First-principles data

Task: estimate the r2SCAN result for BaBiTaO6 [P-6c2].
Answer: ΔEf -2.34 eV per atom

Task: estimate the r²SCAN+rVV10 result for monoclinic VBrCl [#7].
Answer: ΔEf -1.46 eV per atom

Task: estimate the r2SCAN result for orthorhombic Mn2FeSb2 [#62].
Answer: ΔEf -0.07 eV per atom

Task: estimate the PBE result for Mo5Si3C Nowotny phase.
Answer: ΔEf -0.32 eV per atom

Q: What does r2SCAN give for tetragonal ZrMoCo4Ga2 [#123]?
A: The ΔEf is -0.28 eV per atom.

Q: What does r2SCAN give for tetragonal Tl2AgAuTe4 [#82]?
A: The ΔEf is -0.14 eV per atom.

Task: estimate the r2SCAN result for T′-neodymium cuprate.
Answer: ΔEf -2.84 eV per atom

Q: What does r2SCAN give for orthorhombic ZrSb [#63]?
A: The ΔEf is -0.81 eV per atom.

Q: What does PBE give for L12 Cu3Au [Pm-3m]?
A: The ΔEf is -0.04 eV per atom.
Experiment gives it a formation enthalpy of -26.8 kJ/mol (L12).

Task: estimate the PBE result for ReCo3B2 [P6/mmm].
Answer: ΔEf -0.04 eV per atom

Task: estimate the PBE result for SbAsO3 [P21/c].
Answer: ΔEf -1.25 eV per atom

Q: What does r2SCAN give for rhombohedral TiV2C2 [#166]?
A: The ΔEf is -0.74 eV per atom.